Formula & Symmetry & Functional & Total magnetic moment per atom [Bohr magnetons per atom] \\
\hline
Ce3BaS6 & P2_1/m & r²SCAN+rVV10 & 0.20 \\